First-principles data

compound & space group & system & measured & theory & remark & result \\
\hline
orthorhombic NbW & Amm2 & +0.8% uniaxial deformation along [001] & - & GGA-PBEsol & - & calculated VBM–CBM gap 0.0 eV \\
CaCoNiGa2 & P42/mmc & - & - & r²SCAN & - & optical reflectance for 589 nm light 54.45 %; refractive index at a wavelength of 589 nm 2.541; optical extinction coefficient at a wavelength of 589 nm 3.127; refractive index at a wavelength of 193 nm 1.594; optical extinction coefficient at a wavelength of 193 nm 1.652 \\
tetragonal Ba2Sr4TiO8 & I4/mmm & - & - & HSE & - & absorption edge at α = 10 μm⁻¹ 4.662 eV; optical reflectance for 589 nm light 10.10 %; refractive index at a wavelength of 589 nm 1.932; optical extinction coefficient at a wavelength of 589 nm 0.000; refractive index at a wavelength of 193 nm 1.940; optical extinction coefficient at a wavelength of 193 nm 0.385 \\
Hf4Co2Cu & R-3m & +2.4% uniaxial strain along [0001], other dimensions held & - & r²SCAN & - & density of states within about 0.2 eV of the Fermi energy 0.880 states/eV per atom; strain-induced change in total energy 5.258 meV per atom; uniaxial stress σ (positive in tension) 4.039 GPa \\
rhombohedral Mg3Hg4Se2Te5 & R3m & +1.6% uniaxial deformation along [0001] & - & HSE & - & lattice parameter a 4.505 Å; lattice parameter c 78.31 Å; calculated density 6.049 g cm⁻³; average nearest-neighbour interatomic distance 2.744 Å; shortest Te nearest-neighbour distance 2.781 Å; longest Te–neighbour distance in the first coordination sphere 2.855 Å \\
triclinic YIn2Hf3C5N & P1 & - & - & PET-OMAD-S (machine-learned potential) & - & G_VRH 92.37 GPa; Hill-averaged Young's modulus 233.6 GPa; isotropic Poisson ratio (VRH) 0.265; longitudinal sound velocity v_l (polycrystalline) 5.443 km/s; isotropic aggregate V_S 3.080 km/s; Debye temperature derived from elastic moduli 431.6 K \\
RbIrS2 & P63/mmc & - & - & HSE & - & Debye temperature derived from elastic moduli 304.4 K \\
trigonal ZrNbC2 & P-3m1 & - & - & HSEsol & - & mean atomic volume 12 Å³ per atom \\
cubic HfFe2 & Fd-3m & in the unit cell of HfMo2 & - & GGA-PBEsol & - & calculated VBM–CBM gap 0.0 eV \\
rhombohedral Ge7Si4C3 & R3m & biaxial ε_∥ = +1.6%, (0001) plane & - & r²SCAN & - & mean atomic volume 18 Å³ per atom \\
Ba3FeTa2O9 & P-3m1 & +1.5% biaxial strain in the (0001) plane & - & GGA-PBEsol & - & net magnetic moment μ 0.3 μ_B/atom \\
Ca5Pt4 & C2/m & +2.25% biaxial strain in the (001) plane & - & GGA-PBEsol & - & strain-induced change in total energy 5.730 meV per atom; average in-plane stress (σ_xx + σ_yy)/2 (tensile > 0) 1.782 GPa \\
wurtzite cadmium sulfide & - & strained +3% in shear between [0001] and [11-20] & unstrained CdS (P63mc): band gap 2.42 eV (bulk) & HSE & - & calculated smallest valence-to-conduction band gap at the same k-point 2.158 eV; strain-induced change in total energy 1.184 meV per atom; shearing stress (τ) 0.486 GPa \\
orthorhombic BaHg2Bi4 & Cmmm & - & - & r2SCAN+D3(BJ) & - & mean atomic volume 32 Å³ per atom \\
monoclinic GaAlAsSb & P2/m & - & - & PET-OMAD-S (machine-learned potential) & without LO-TO splitting & highest-frequency Γ mode without LO–TO splitting 376 cm^-1 \\
trigonal Pb2ZnO3 & P-3m1 & - & - & LMBJ & - & electron band mass 0.33 mₑ \\
cubic Li6PO5I & F-43m & biaxial ε_∥ = +1%, (001) plane & - & HSE & - & calculated VBM–CBM gap 6.8 eV \\
tetragonal RbKSnCl6 & I-4 & - & - & GGA-PBEsol & doubtful & m_h* (harmonic average over directions) 2.270 mₑ \\
tetragonal Ag3NbO4 & I-42m & - & - & GGA-PBEsol & - & ΔE_f -1.1 eV per atom \\
tetragonal MgCu2TiS4 & I-4 & - & - & GGA-PBEsol & - & ΔE_f -0.9 eV per atom \\
monoclinic Ga2S3 & Cc & +2.25% shear strain between [001] and [010] & - & DFT-LDA & - & m_h* (harmonic average over directions) 0.773 mₑ \\
1T-Gd2CCl2 & P-3m1 & - & - & r2SCAN+D3(BJ) & - & net magnetic moment μ 2.8 μ_B/atom \\
TaIrCoCu & F-43m & - & - & MS-PBEl & - & calculated VBM–CBM gap 0.0 eV \\
trigonal Sr2AgHgBi2 & P3m1 & - & - & r²SCAN & - & lattice parameter a 4.917 Å; lattice parameter c 18.19 Å; calculated density 7.861 g cm⁻³; average nearest-neighbour interatomic distance 3.097 Å; shortest Ag nearest-neighbour distance 2.840 Å; longest Ag–neighbour distance in the first coordination sphere 2.844 Å \\
cubic AgTi7 & Fm-3m & - & - & r²SCAN & - & calculated VBM–CBM gap 0.0 eV \\
Ta2VO6 & P42/mnm & +3% biaxial strain in the (001) plane & - & MACE-MPA-0 (machine-learned potential) & not the ground state & strain-induced change in total energy 20.17 meV per atom; average in-plane stress (σ_xx + σ_yy)/2 (tensile > 0) 8.718 GPa \\
tetragonal MoCo2Ti & I4/mmm & - & - & GGA-PBEsol & - & ΔE_f -0.1 eV per atom \\
rhombohedral La2FeRhO6 & R-3 & - & - & HSEsol & - & largest single-site spin moment (m_max) 4.140 μ_B; median optical excitation energy 7.131 eV \\
CoHfF6 & R-3 & - & - & PBEsol+DMFT & - & long-time d-shell moment in the paramagnet (maximum over sites) 2.922 μ_B; instantaneous d-shell moment (maximum over sites) 2.935 μ_B \\
tetragonal CoPd4Ni2Cu & P4mm & - & - & HSE & doubtful: it relaxed to a cell whose proportions differ from the given one's by over 8% & mean atomic volume 14 Å³ per atom \\
Co4Ni3Cu & P2/m & +1% uniaxial strain along [010] & - & GGA-PBEsol & - & longest Ni–neighbour distance in the first coordination sphere 2.494 Å; mean lateral strain ε_lat -0.278 % \\
hexagonal Cd2Cu2PAs & P-6m2 & - & - & GGA-PBEsol & - & ΔE_f 0.1 eV per atom \\